Simulation summary

formula & space group & theory & remark & bulk modulus [GPa] \\
\hline
hexagonal CaLa$_2$Ag$_3$Au$_3$ & P-62m, hexagonal & DFT (PBEsol) & - & 67 \\
GeSbSe3 & R-3 & PET-OMat-S+D3(BJ) (machine-learned potential) & - & 30 \\
tetragonal Ir$_3$Ni & P4/mmm, tetragonal & DFT (PBEsol) & - & 342 \\
monoclinic NbMo$_3$As$_6$ & Cm, monoclinic & PET-OMAD-S (machine-learned potential) & - & 120 \\
Fe4Ni3Pt3Cu2 & I4/mmm & EAM (force field) & - & 175 \\
rhombohedral CsHSe & R3m, rhombohedral & DFT (PBEsol) & - & 10 \\
Ba2HgIn & Immm & r2SCAN meta-GGA & - & 25 \\
tetragonal ordered Ba$_{2.5}$Ca$_{0.5}$Mg$_2$ & P4/mmm, tetragonal & MACE-MPA-0 (machine-learned potential) & - & 17 \\
monoclinic LaTaO$_4$ & C2/c, monoclinic & r2SCAN meta-GGA & - & 139 \\
orthorhombic LuAlLa$_6$O$_2$ & Pmma, orthorhombic & MACE-MPA-0 (machine-learned potential) & - & 59 \\
monoclinic Ta$_2$Nb$_4$CN$_5$ & C2/m, monoclinic & DFT (PBEsol) & - & 344 \\
Ga6N5P & R3 & PET-OMat-S+D3(BJ) (machine-learned potential) & - & 146 \\
trigonal CoAuCu$_4$Sn$_6$ & P-3m1, trigonal & MACE-MPA-0 (machine-learned potential) & - & 77 \\
hexagonal Hf$_2$ZnC & P6$_3$/mmc, hexagonal & DFT (PBEsol) & - & 132 \\
tetragonal CaMgZn$_2$Al & I-4m2, tetragonal & DFT (PBEsol) & - & 54 \\
monoclinic Ru$_6$Cu$_2$IrCo$_6$ & Cm, monoclinic & PET-OMat-S (machine-learned potential) & not the ground state & 198 \\
cubic PdCuZnAl & F-43m, cubic & PET-OMat-S (machine-learned potential) & - & 132 \\
orthorhombic ordered Sr$_{0.25}$Ca$_{0.75}$PdAg & Pmm2, orthorhombic & r2SCAN meta-GGA & - & 79 \\
hexagonal TaCrP & P-62m, hexagonal & r2SCAN meta-GGA & - & 274 \\
cubic RaPo & Fm-3m, cubic & DFT (PBEsol) & - & 27 \\
monoclinic Zr$_2$MoN$_3$ & C2/m, monoclinic & DFT (PBEsol) & - & 295 \\
tetragonal Ag$_3$Cu$_2$ & P4/nmm, tetragonal & EAM (force field) & - & 113 \\
CaMgTe2O8 & P-3m1 & DFT (PBEsol) & - & 70 \\
tetragonal Zn$_2$GeTe$_4$ & I-42m, tetragonal & PET-OMAD-S (machine-learned potential) & - & 30 \\